First-principles data

At the PBE+D3(BJ) level, ZrWS4 (P-6m2) shows a ΔEf of -1.12 eV/atom. At the PET-OMAD-S+D3(BJ) (machine-learned potential) level, ordered PbZr0.5Ti0.5O3 (P4mm) (-0.8% biaxial strain in the (001) plane) shows a strain energy Es of 1.067 meV atom⁻¹ and a direction-averaged in-plane stress σip (positive for tension) of -1.623 GPa.